Computed values

r²SCAN+rVV10 predicts that monoclinic Tl2Np2ZrSe6 (C2/m, No. 12) has a net magnetization of 0.7 Bohr magnetons per atom.
r²SCAN+rVV10 predicts that monoclinic ordered PuI0.5Br1.5 (C2/m, No. 12) has a net magnetization of 0.0 Bohr magnetons per atom.
r²SCAN+rVV10 predicts that triclinic CuS2O6F2 (P-1, No. 2) has a net magnetization of 0.0 Bohr magnetons per atom.
r²SCAN predicts that Y3ZnC (Pnma) has a net magnetization of 0.0 Bohr magnetons per atom.
r²SCAN predicts that hexagonal Zr2TiAl3 (P63/mmc, No. 194) has a net magnetization of 0.1 Bohr magnetons per atom.
r²SCAN+U gives triclinic Na2MnP2O7 (P-1, No. 2) a net magnetization of 0.0 Bohr magnetons per atom.
r²SCAN+rVV10 gives PdTcBr6 (C2/m) a net magnetization of 0.0 Bohr magnetons per atom.
r²SCAN predicts that tetragonal Rh14ZnAl (P4/mmm, No. 123) has a net magnetization of 0.0 Bohr magnetons per atom.
r²SCAN+rVV10 gives tetragonal LaYSb (P4/nmm, No. 129) a net magnetization of 0.1 Bohr magnetons per atom.
r²SCAN predicts that tetragonal Hf3NbFe4 (P4/mmm, No. 123) has a net magnetization of 0.0 Bohr magnetons per atom.
r²SCAN gives orthorhombic TiPtP (Pnma, No. 62) a net magnetization of 0.0 Bohr magnetons per atom.
r²SCAN predicts that tetragonal CeSnOS2 (P4/nmm, No. 129) has a net magnetization of 0.1 Bohr magnetons per atom.
r²SCAN gives orthorhombic Sc13Zr3 (Amm2, No. 38) a net magnetization of 0.4 Bohr magnetons per atom.
r²SCAN gives tetragonal Hf4FeBi2 (I4/mcm, No. 140) a net magnetization of 0.2 Bohr magnetons per atom.
r²SCAN gives orthorhombic YFe2Ga (Pmma, No. 51) a net magnetization of 1.1 Bohr magnetons per atom.
r²SCAN+rVV10 gives monoclinic Ba5CrN5 (C2/m, No. 12) a net magnetization of 0.0 Bohr magnetons per atom.
r²SCAN+U gives tetragonal TlNpO3 (P4/mbm, No. 127) a net magnetization of 0.0 Bohr magnetons per atom.
r²SCAN predicts that tetragonal Ba5In2Sn (I4/mcm, No. 140) has a net magnetization of 0.2 Bohr magnetons per atom.
r²SCAN+U gives trigonal Cs3CaNp2O9 (P3m1, No. 156) a net magnetization of 0.1 Bohr magnetons per atom.
r²SCAN+U gives Sr2MnReO6 double perovskite a net magnetization of 0.4 Bohr magnetons per atom. Experimentally, it has a saturation moment per atom of 0.28 μB (double perovskite, 4.2 K, at 5 T).
r²SCAN gives tetragonal VFeZn (I4mm, No. 107) a net magnetization of 0.1 Bohr magnetons per atom.
r²SCAN gives monoclinic Ti3Co2Si4 (C2/m, No. 12) a net magnetization of 0.0 Bohr magnetons per atom.
r²SCAN+U gives CoMnGaO4 (P4122) a net magnetization of 0.1 Bohr magnetons per atom.
r²SCAN predicts that Ni5Pt3 (P4/mmm) has a net magnetization of 0.6 Bohr magnetons per atom.